Compound, Space group, Functional, Result
SnAt2, #186, rVV10, stiffness matrix element C13 13.09 GPa; stiffness matrix element C33 27.34 GPa; stiffness matrix element C44 8.21 GPa; Voigt-Reuss-Hill Poisson ratio ν_VRH 0.313
CoCuSnBi, P3m1, PBEsol, stiffness matrix element C13 74.66 GPa; stiffness matrix element C33 162.3 GPa; stiffness matrix element C44 58.03 GPa; Voigt-Reuss-Hill Poisson ratio ν_VRH 0.308; polycrystalline longitudinal sound velocity 4.009 km/s; isotropic aggregate VS 2.113 km/s